First-principles data

r²SCAN run on B₂MgO₆Pt [#148] finished: electronic permittivity = 4.37, ionic permittivity = 3.23, refractive index = 2.09, birefringence = 0.345, reflectance below the gap = 0.125, electronic polarisability = 11.7 Å³ per formula unit
r2SCAN and HSE06 run on Cu₄O₁₇P₄SrTi [#90] finished: electronic permittivity = 3.16, ionic permittivity = 6.43, refractive index = 1.78, birefringence = 0.006, reflectance below the gap = 0.078, electronic polarisability = 31.8 Å³ per formula unit
HSE run on Gd₂Ge₂O₇ [#1] finished: electronic permittivity = 3.53, refractive index = 1.88, birefringence = 0.016, reflectance below the gap = 0.093, electronic polarisability = 15.6 Å³ per formula unit; vs measured: Gd2Ge2O7 (phase not stated): refractive index 1.922
HSE run on Gd₃NbO₇ [#2] finished: electronic permittivity = 4.31, refractive index = 2.08, birefringence = 0.062, reflectance below the gap = 0.122, electronic polarisability = 18.9 Å³ per formula unit
r²SCAN run on pyrochlore Bi₂O₇Ti₂ (remark: has imaginary modes) finished: electronic permittivity = 7.43, refractive index = 2.73, birefringence = 0.000, reflectance below the gap = 0.215, electronic polarisability = 22.4 Å³ per formula unit, highest polar longitudinal frequency = 643 cm-1
HSE run on ClLaO₇Pb₆ [#12] finished: electronic permittivity = 5.10, refractive index = 2.26, birefringence = 0.080, reflectance below the gap = 0.149, electronic polarisability = 42.3 Å³ per formula unit
r2SCAN and r2SCAN+rVV10 run on V2Mo2O11 [R-3m] (remark: has imaginary modes) finished: electronic permittivity = 7.39, refractive index = 2.72, birefringence = 0.382, reflectance below the gap = 0.214, electronic polarisability = 33.4 Å³ per formula unit, highest polar longitudinal frequency = 1035 cm-1
r2SCAN+U and HSE06 run on F₆Mn₄O [#137] finished: electronic permittivity = 2.65, ionic permittivity = 8.83, refractive index = 1.63, birefringence = 0.013, reflectance below the gap = 0.057, electronic polarisability = 11.2 Å³ per formula unit